Calculated properties

When ordered AlP0.5Sb0.5 in #115 (+2.4% [110]/[001] shear strain) is calculated with DFT-PBEsol, the theoretical Eg^dir is 0.491 eV. When ordered Sn0.5Si0.5C in #156 (biaxially strained by -2.25% in the (0001) plane, cell otherwise fixed) is calculated with DFT-PBEsol, the E_strain is 18.66 meV atom⁻¹ and the half-trace of the in-plane stress tensor (compression negative) is -10.67 GPa. When H2CdGeO4 in #6 (ε_biax = +0.5% in the (001) plane) is calculated with DFT-PBEsol, the average electron effective mass is 0.25 m_e. We ran DFT-PBEsol on a sheet of ordered In0.5Ga0.5Te (remark: doubtful) and found that its ionization energy is 5.30 eV.